{"formula": "5-layer MoS₂ with AbA BaB AbA BaB AbA stacking", "case": "sites lettered from the bottom, anions in capitals", "xc": "optB86b-vdW", "remark": "not checked against measurements; this method probably binds layers somewhat too strongly", "interlayer binding energy Eb per interface [meV/Å²]": 25.34}
{"formula": "bilayer of WSiGeN4 (N-Si-N-W-N-Ge-N from the bottom) sliding from AbBcBbA BaAcAaB to AbBcBbA CbBaBbC stacking", "case": "sites lettered from the bottom, anions in capitals", "xc": "LDA", "remark": "not checked against measurements; the LDA lacks long-range dispersion", "interlayer binding energy (in AbBcBbA BaAcAaB stacking) [meV/Å²]": 13.38}
{"formula": "β-Ga2O3", "sg": "C2/m", "case": "Sr on Ga's site, octahedral Ga site, charge -1, no free-carrier scattering, 1e20 defects/cm³", "xc": "HSE06 (partly with r2SCAN force constants) + T-matrix and Boltzmann transport", "remark": "the same calculation in r2SCAN missed its lab check on dopants that give free carriers; the defect's scattering is probably a little low; the longest shear waves are probably too slow", "mean defect-induced phonon scattering rate at 1 THz [ns⁻¹]": 0.58}
{"formula": "dissociation of adsorbed SiH₃CH₃ into adsorbed CH₃ and SiH₃ on the Ru/Si-terminated (110) surface of CsCl-structured RuSi bearing 14.4 Si atoms per nm²", "case": "0.97 nm² cell", "xc": "RPBE//rev-vdW-DF2", "remark": "the reactant is unbound in this method, so this means little", "forward barrier Ea,fwd, referenced to the adsorbed reactant [eV]": 2.22}
{"formula": "Mo interstitial in a-GeSe", "case": "Fermi level at mid-gap", "xc": "r2SCAN+rVV10 on r2SCAN geometries", "remark": "not checked against measurements; a learned potential made the glass; no lower charge was tried", "lowest-energy charge state [e]": 0.00}
{"formula": "amorphous Ga-Zn oxide (Ga:Zn = 5:1)", "case": "O atom (bonded to 2 Ga and 1 Zn; 3.94 Å from the defect) at an O vacancy (charge 0; the missing O was bonded to 3 Ga and 1 Zn; nearest metals Ga at 1.4 Å, Ga at 1.8 Å, Zn at 2.6 Å, Ga at 2.8 Å and Ga at 3.5 Å)", "xc": "r2SCAN", "remark": "not checked against measurements; a learned potential made the glass; includes a lasting rearrangement of the glass; with the core hole its sign may differ", "initial-state chemical shift of the O 1s binding energy from its mean in the defect-free film [eV]": 0.18, "defect-induced initial-state shift in the O 1s binding energy of the same atom [eV]": 0.28}
{"formula": "O_i in the interfacial region of Al₂O₃ on Ge(001)", "case": "1.5 Å into the Ge from interface 2, the lower (001) face of Ge against Al2O3, bonded to 2 Ge at charge 0, bonded to 1 Al + 2 Ge at charge -2", "xc": "HISS", "remark": "one site in one model; not converged with the cell's size; the same calculation in HSE06 missed its lab check", "effective U for charge state -1 [eV]": -0.76}
{"formula": "O vacancy with 2 La in place of 2 Hf beside it near the interface of orthorhombic HfO2(100) on amorphous SiO2", "case": "0.3 Å into the orthorhombic HfO2 from interface 1", "xc": "HSE06", "remark": "one site in one model", "net spin polarization N↑ − N↓ in charge state -2 [μ_B]": 0.00}
{"formula": "amorphous-phase AlOF", "case": "ligand transfer F* + Ga(CH3)3 → CH3* + GaF(CH3)2, which hands CH3 to a top Al atom (originally bonded to 4 F and 2 O), 1.39 nm² cell", "xc": "transition-state theory on ωB97M-V//r2SCAN+rVV10", "remark": "r2SCAN+rVV10 missed its lab check on barriers; a higher saddle may lie on the way; a lower path may exist; one site of one small amorphous model; the barrier may be largely the molecule's release from another site; the products lie above the transition state; the starting site has a lower form", "log10(k/s⁻¹) from the adsorbed state at 150 °C": 1.3, "log10(k/s⁻¹) from the adsorbed state at 250 °C": 3.3, "log10(k/s⁻¹) from the adsorbed state at 350 °C": 4.7}
{"formula": "ruthenium", "sg": "P6₃/mmc", "case": "Ti_Ru-H_i pair, 96-site supercell, 3.29 Å apart, sharing 3 host neighbours, H beside 6 Ru", "xc": "r2SCAN", "relaxation volume difference ΔΩ_rel (pair minus sum of isolated defects) [Å3]": -0.1, "maximum displacement d_max of the host atoms [Å]": 0.05, "QTAIM atomic charge q(Ti) [e]": 1.43, "minimum Ti-Ru distance [Å]": 2.66, "off-center displacement of Ti [Å]": 0.00, "QTAIM atomic charge q(H) [e]": -0.20}
{"formula": "β-silicon nitride", "case": "oxygen substitutional on nitrogen adjacent to a germanium substitutional on silicon, in its lowest form at each charge", "xc": "HSE06", "remark": "not checked against measurements", "lowest principal value of the defect elastic dipole, q = -1, Fermi energy at the valence-band maximum (expansion positive) [eV]": 1.3, "elastic dipole P_mid (intermediate eigenvalue, positive for outward expansion of the crystal), charge -1, EF = VBM [eV]": 2.1, "elastic dipole tensor, max. principal value (q = -1, EF at VBM, > 0 for expansion) [eV]": 16.3}
{"formula": "the gas-phase dissociative ionization e⁻ + Nb(O)H(OiPr)2 → NbH(OiPr)2⁺ + O + 2 e⁻", "xc": "PBE0-D3(BJ)//ωB97X-D3(BJ)", "remark": "not checked against measurements", "thermodynamic energy threshold E_thr at 0 K [eV]": 13.74}